Compound	Case	Functional	Remark	Result
I-covered NiAl(100) surface with Al termination (atomic I adlayer)	1.0 nm² cell	rev-vdW-DF2	-	eΦ at an adsorbate coverage of 4.0 per nm² 4.34 eV; average Bader charge per adsorbate at a coverage of 4.0 nm⁻² -0.72 e; eΦ at an adsorbate coverage of 5.0 per nm² 4.34 eV; average Bader charge per adsorbate at a coverage of 5.0 nm⁻² -0.70 e; eΦ at an adsorbate coverage of 6.0 per nm² 4.49 eV; average Bader charge per adsorbate at a coverage of 6.0 nm⁻² -0.68 e
a free-standing (0001) film of 4 cation layers cut from layered hexagonal (P63/mmc) GaN	indexed on a 3.3 × 3.3 × 4.7 Å cell, bare	r²SCAN+rVV10	not checked against measurements	effective coordination number (ECoN) of cation layer 1 from the higher-vacuum-level surface 3.4; effective coordination number (ECoN) of cation layer 2 from the higher-vacuum-level surface 3.5; effective coordination number (ECoN) of cation layer 3 from the higher-vacuum-level surface 3.5; effective coordination number (ECoN) of cation layer 4 from the higher-vacuum-level surface 3.4
beta-Si3N4	complex formed by a N-site vacancy and substitutional Ti on the Si site, charge -3, spin 1, on the N site with 3 Si at a mean 1.74 Å, about Cs symmetry, nucleus: Si with 4 N at 1.67 to 1.77 Å, 2.95 Å from the atom with the most spin, mean of 2 alike	r²SCAN on HSE06 geometries	the ground state is unsure	integrated spin magnetization in the atom's Voronoi volume 0.025 electrons
substitutional nitrogen impurity (N_O) in an amorphous oxide of In and Ga in the atomic ratio 1:1	at an O site originally bonded to Ga at 1.89 Å, Ga at 1.92 Å, In at 2.16 Å, Ga at 2.20 Å	HSE06 (relaxed in HSE06)	a learned potential made the glass; not checked against measurements, and a related check on crystals missed; one site in one model	E_CBM - E(0/-1) 1.16 eV; acceptor ionization energy (0/-1) 1.67 eV
nitrogen on the oxygen site near the interface of a-Al2O3 on a-InGaZnO4	2.5 Å into the amorphous InGaZnO4 from interface 1	HSE06 hybrid DFT	one site in one model; the glass itself may hold the carrier; a nearby site is lower; a lower state of another sort isn't counted; includes a wider rearrangement of the stack; its depth differs with its charge; this method missed its lab check	E(+3/+2) − EV, with EV of amorphous InGaZnO4 1.69 eV
gas-phase reaction Cu(OEt) → Cu(OH) + C2H4	-	transition-state theory on ωB97M-V//PBE0-D3(BJ)	not checked against measurements	log10 of the HPL rate constant k∞ in s⁻¹ at 200 °C -12.5; log10 of the HPL rate constant k∞ in s⁻¹ at 300 °C -8.0; log10 of the HPL rate constant k∞ in s⁻¹ at 400 °C -4.8
clean Ni(111) single-crystal surface	ordered monolayer of the thiol C2H6S (R-SH → RS* + ½ H2, R = ethyl), 3.85 molecules per nm², 1 per cell	optB88-vdW on rev-vdW-DF2 geometries	not checked against measurements; uncertain by about 0.2 μB	change in the ferromagnetic slab's spin magnetic moment on monolayer formation -0.4 μB per molecule
gas-phase dissociation CoCp(CO) → CoCp + CO	-	CCSD(T)//ωB97X-D3(BJ)	not checked against measurements; some of this molecule's thresholds have a large triples correction	bond dissociation energy D_0 2.03 eV
an adatom of O on free-standing monolayer InSe	-	r²SCAN+rVV10	the same atoms are lower as another defect; such values missed their lab check	E(+2/+1) - E_VBM -1.02 eV; E_CBM - E(+2/+1) 3.09 eV; CTL (+2/+1) w.r.t. vacuum -7.29 eV; E(+1/0) - E_VBM -0.29 eV; donor ionization energy (+1/0) 2.36 eV; CTL (+1/0) w.r.t. vacuum -6.56 eV
bare a-InGaZnO4	Cl atom (bonded to B, and to Ga of the surface) of intact adsorbed BCl3, coverage 0.86 per nm²	r²SCAN ΔSCF on r²SCAN+rVV10 geometries	its lab check passed, but had no case like this; one small patch, and a learned potential made the glass; partly dissociated, with a bond stretched by over 18%; at best metastable, as a reacted form is lower	Cl 2p3/2 core-electron binding energy (CEBE) from the adsorbate-free substrate's vacuum level on a scale anchored to one measured line 205.24 eV
rutile (TiO2)	substitutional vanadium on the Ti site	r2SCAN meta-GGA	-	shortest V–O separation, defect charge 0 1.78 Å; off-centre displacement of the V atom at charge 0 0.13 Å; shortest V–O separation, defect charge -1 1.98 Å; off-centre displacement of the V atom at charge -1 0.00 Å; shortest V–O separation, defect charge -2 2.00 Å; off-centre displacement of the V atom at charge -2 0.00 Å
O vacancy near the interface of SiO2 deposited on the polar faces of Al0.25Ga0.75N	1.0 Å into the amorphous SiO2 from interface 1, the metal face, (0001), of Al0.25Ga0.75N against SiO2, total charge 0, reaction: the O vacancy + H2 → 2 H on its cations	HISS	one path at one site in one model; not checked against measurements	TS energy referenced to the separated reactants, neutral site and gas-phase H2 1.18 eV; final-state energy, EFS, with the bare neutral site and H2 in the gas phase as the energy zero -0.39 eV